First-principles data

formula  space group  method  result
BaNi2Rh  R3m  r2SCAN meta-GGA  mean Bader effective charge QB of Ba 1.21 e; mean Bader effective charge QB of Ni -0.24 e; mean Bader effective charge QB of Rh -0.73 e
rhombohedral Rb3Sc3TiSe8  R-3m, No. 166  r²SCAN+rVV10  mean Bader effective charge QB of Rb 0.80 e; mean Bader effective charge QB of Sc 1.81 e; mean Bader effective charge QB of Ti 1.79 e; mean Bader effective charge QB of Se -1.20 e
monoclinic Cs2TlBi  P21/m, No. 11  r²SCAN+rVV10  mean Bader effective charge QB of Cs 0.67 e; mean Bader effective charge QB of Tl -0.27 e; mean Bader effective charge QB of Bi -1.08 e
monoclinic NpPuO5  C2/c, No. 15  r²SCAN+U  mean Bader effective charge QB of Np 2.73 e; mean Bader effective charge QB of Pu 2.62 e; mean Bader effective charge QB of O -1.07 e
orthorhombic LaRh5Sb2  Immm, No. 71  r2SCAN meta-GGA  mean Bader effective charge QB of La 1.59 e; mean Bader effective charge QB of Rh -0.47 e; mean Bader effective charge QB of Sb 0.38 e
triclinic Ag5NpCl12  P-1, No. 2  r²SCAN+rVV10  mean Bader effective charge QB of Ag 0.75 e; mean Bader effective charge QB of Np 2.30 e; mean Bader effective charge QB of Cl -0.50 e
cubic Y2ZnO4  Fd-3m, No. 227  r2SCAN meta-GGA  mean Bader effective charge QB of Y 2.16 e; mean Bader effective charge QB of Zn 1.33 e; mean Bader effective charge QB of O -1.41 e
Mg3NiRh2Zn3  P-62m  r2SCAN meta-GGA  mean Bader effective charge QB of Mg 1.58 e; mean Bader effective charge QB of Ni -0.71 e; mean Bader effective charge QB of Rh -1.73 e; mean Bader effective charge QB of Zn -0.19 e